Computed values

Compound, Space group, Case, Functional, Workfunction [eV]
(111) tetragonal Ga₂NTi₄ surface, "P4/mmm, tetragonal", -, r²SCAN, 3.70
ThNi4Al, Cmmm, "(041) surface, no spin", r²SCAN, 3.83
(111) cubic BEr₂Ir₆ surface, "Fm3̄m, cubic", -, GGA-PBEsol, 4.80
(112) orthorhombic PTi₃ surface, "Cmcm, orthorhombic", -, GGA-PBEsol, 3.99